Ga3AlN4 [Cm], Cm order with 42% unlike pairs by revPBE (remark: doubtful: it includes the strain energy of another functional's geometry) → formation energy -0.72 eV per atom
CdIn2HfO6 [P-6m2] by SevenNet-l3i5 (machine-learned potential) → formation energy -1.80 eV per atom
Fe-Pd-Pt-Ni compound Fe<sub>4</sub>Pd<sub>2</sub>PtNi [C2/m, #12] by MACE-MPA-0 (machine-learned potential) → formation energy -0.08 eV per atom
Na2InCrO4 [C2/m] by PBE → formation energy -1.74 eV per atom
barium strontium hafnium oxide BaSr<sub>2</sub>Hf<sub>3</sub>O<sub>9</sub> [P4/mmm, #123] by MACE-MPA-0+D3(BJ) (machine-learned potential) → formation energy -3.62 eV per atom
Sn<sub>3</sub>PbSeS<sub>3</sub> [Imma, #74] by r2SCAN+rVV10+SOC (remark: doubtful: it includes the strain energy of another functional's geometry) → formation energy -0.49 eV per atom
Cd<sub>2</sub>As<sub>2</sub>O<sub>5</sub> [P-3m1, #164] by PBE+D3(BJ) → formation energy -0.81 eV per atom
zirconium tungsten titanium oxide ZrWTi<sub>2</sub>O<sub>8</sub> [Pmmm, #47] by PBEsol → formation energy -2.82 eV per atom
Rb<sub>2</sub>CdSeSO<sub>6</sub> [R-3m, #166] by r²SCAN → formation energy -1.52 eV per atom
manganese cobalt boride MnCoB<sub>2</sub> [P2<sub>1</sub>/m, #11] by revTPSS (remark: doubtful: it includes the strain energy of another functional's geometry) → formation energy -0.46 eV per atom
rhombohedral double perovskite Ba<sub>2</sub>BiTaO<sub>6</sub> by PBE (remark: doubtful: it includes the strain energy of another functional's geometry) → formation energy -2.60 eV per atom
SmV6In2Ga4 [Immm] by PBE → formation energy -0.11 eV per atom